Computed values

formula, symmetry, case, functional, remark, WF [eV]
Al7La6, R-3m, "(10-11) slab, d_slab = 5.0 Å", r2SCAN, -, 2.67
Rh2MnZr, Fm-3m, "(110) slab, d_slab = 8.9 Å", r2SCAN, -, 4.24
NiPd6Co2, Fmmm, "(010) slab, d_slab = 11.1 Å", PBEsol, -, 5.02
PtIrCaSi2, P4/nmm, "(100) slab, d_slab = 4.1 Å", MVS, -, 4.04
HgAsP, P3m1, "(11-20) slab, d_slab = 10.5 Å", mBEEF, -, 4.93
Au3In2Bi, Cmcm, "(010) surface, 7.7 Å film", GAM, -, 3.88
Pd3Pt3Mo, P63/m, "(0001) slab, d_slab = 4.5 Å", vdW-DF3-opt2, -, 5.55
Sc2Zn, I4/mmm, "(100) surface, 8.1 Å film", HSE06, -, 3.32
Al2RhTa, P4/mmm, "(110) slab, d_slab = 4.1 Å", HSE06, -, 4.32
AuZr4Ge, P4/mcc, "(101) slab, d_slab = 4.2 Å", HSE06, -, 3.73
PtCo2, I4/mmm, "(110) slab, d_slab = 5.6 Å", HISS, -, 4.73
RuV3, Cmcm, "(001) slab, d_slab = 6.3 Å", HSE06, -, 4.75
Al2Pt2Ba, P4/nmm, "(100) slab, d_slab = 6.6 Å", MS1, -, 3.35
SnPdZr, Pnma, "(100) slab, d_slab = 13.0 Å", HSE12s, -, 4.37
Ti5As2S, Pbam, "(010) surface, 15.1 Å film", r2SCAN, -, 3.70
Cu3Co, P-6m2, "(11-20) slab, d_slab = 7.5 Å", PBEsol, -, 4.53
CuY2Te, Cmcm, "(110) slab, d_slab = 7.9 Å", WC, -, 2.55
CrCuSrAs2, I-4m2, "(100) slab, d_slab = 8.0 Å", r2SCAN+rVV10, -, 4.13
SnAuPd, I4mm, "(110) slab, d_slab = 15.0 Å", r2SCAN+SOC, -, 4.71
TiPd, -, "(010) film, about 11 Å thick (on the ordered crystal's own axes), with Pt for the outermost Pd", PBEsol, -, 4.32
AgW5, Cmmm, "(010) slab, d_slab = 13.9 Å", mBEEF, -, 4.33
MoWNbSe6, Cm, "2D sheet, 2-layer stack", r2SCAN+D3(BJ), -, 5.55
Ca2Sr3Ba4, C2/m, "(010) slab, d_slab = 10.0 Å", HSE06, -, 2.46
Sn2Rh4YCa, P-6m2, "(11-20) slab, d_slab = 4.4 Å", r2SCAN, -, 3.71
Sn2Ir, Fm-3m, "(311) slab, d_slab = 7.7 Å", HSEsol, -, 4.69
InTi8, I4/mmm, "(001) slab, d_slab = 3.9 Å", PBEsol, -, 3.79
nickel bismuthide, Cmcm, "(100) slab, d_slab = 7.4 Å", LDA, -, 4.47
CuTiGeSi, P4/nmm, "(100) slab, d_slab = 5.4 Å", PBEsol, -, 4.46
CrMn2CGe, I4/mcm, "(100) slab, d_slab = 5.2 Å", HSE03, doubtful, 3.86
InTi2N MAX phase, -, "(10-10) slab, d_slab = 13.2 Å", LDA, -, 3.55
ScTiAg4, P4/mmm, "(101) surface, 12.8 Å film", HSE06, -, 4.15
RuMo, C2, "(100) slab, d_slab = 3.5 Å", r2SCAN, -, 4.32